DFT results

cubic Rh2Ge (Fm-3m) | DFT (r2SCAN) | magnetic moment 0.0 μB per atom
triclinic W4N71H (P1) | HSE06+D3 | volume 15 Å³ per atom
zinc-blende aluminum phosphide (F-43m) | r²SCAN+rVV10 | magnetic moment 0.0 μB per atom
tetragonal Ni4YCaSi4 (P4/mmm) | DFT (r2SCAN) | volume 15 Å³ per atom